Simulation summary

Crystal; Space group; System; Method; E_vac − E_CBM [eV]
baddeleyite-type TaNO (1 1 0); -; 3.5 Å thick layer; PBEsol; 4.04
BiTeS (1 1 0); C2/m; 4.1 Å thick layer; optPBE-vdW; 4.19
ZnSnSbBi; -; (11-20) surface slab, roughly 9 angstroms thick, using the ordered phase's crystallographic axes, outermost bismuth atoms replaced by phosphorus; r2SCAN; 4.48
lanthanum copper sulfide (LaCuS2); P3m1; (11-20)-oriented surface, 8.1 Å thick layer; LDA; 2.66
TiSiO4 (titanium orthosilicate); P-421m; (0 0 1)-oriented surface, 17.1 Å thick layer; LDA; 3.93
Rb2TiBr4I2; C2/m; (010) surface, 3.7 Å film; PBEsol; 4.70
ScSbSe3; P21/m; sheet, 2 layers; BEEF-vdW; 4.86
Cd6S5Te (1 0 0); C2; 12.6 Å thick layer; WC; 4.20
KSnFBr2; P21/m; 2D form, 1-layer; r2SCAN+D3(BJ); 2.51
NpO2F2; R-3m; sheet, 3 layers; rVV10+SOC; 7.43
Hf4S4Te3Se; -; 2D form; rev-vdW-DF2; 5.02
sodium aluminum selenide (NaAlSe2); I-42d; (1 1 0)-oriented surface, 9.4 Å thick layer; MVS; 2.21